With r²SCAN, we obtain for LaBiTc₂O₁₀ in P1 a theoretical Kane energy at the minimum direct band gap of 0.17 eV.

Calculations on LiCu₂TaS₄ in P-42m (temperature: 300) with Boltzmann equation in the hybrid HSE06 yield an average κL at room temperature (HSE06, BTE) of 4.28 W/(m·K), a κL along the lowest-κ direction at room temperature (HSE06, BTE) of 1.92 W/(m·K), a ratio of κL along the most conductive direction to that along the least conductive at room temperature (Boltzmann transport, HSE06) of 2.84, a HSE06-BTE average phonon linewidth normalized by frequency at room temperature of 4.07 % and an off-diagonal fraction κOD/κL at room temperature from phonon Boltzmann transport at the HSE06 level of 2.75 %.

Calculations on YAl in Cmcm with r²SCAN yield a majority-minus-minority spin polarisation of the current of 29 %, a lowest intraband plasma frequency over all polarization directions of 2.92 eV, a ħω_p (largest principal component) of 4.73 eV, a ρ × λ of 16.3 10⁻¹⁶ Ω m², a minimum ρλ over the transport axes of 11.7 10⁻¹⁶ Ω m² and a resistivity × electron MFP, worst axis of 28.5 10⁻¹⁶ Ω m².

With r²SCAN, we obtain for NaBaCdGaS₄ in I-4 a maximum electromechanical coupling coefficient k_t² of 2.9 %, a d33,max of 12.1 pC/N, a maximum longitudinal piezoelectric stress coefficient of 0.44 C/m², a largest transverse piezoelectric stress coefficient e31,f of a film clamped in plane of 0.87 C/m², a largest g33 over all crystal orientations of 112.8 mV m/N and a maximum piezoelectric energy-harvesting FOM (e31,f)²/(ε_0ε_r) of 6.8 GPa.

Calculations on Sc₃CCl₃ in I4₁32 (start: r²SCAN) with G0W0@r2SCAN yield a G0W0 quasiparticle lifetime of electrons 2 eV above the Fermi level of 2.9 fs, an inelastic mean free path of electrons at 2 eV from one-shot GW of 0.3 nm and an inelastic mean free path of electrons at 5 eV from one-shot GW of 0.2 nm.

With HSE, we obtain for BiIn₇Sb₂Te₆ in P1 a heat of formation of -0.35 eV per atom.

With HSE, we obtain for V₇SbO₂₀ in P1 a theoretical energy gap of 2.78 eV.

Calculations on Hf₂N (dihafnium nitride) in P-3m1 with r²SCAN yield a magnetization M of 0.00 μ_B/atom.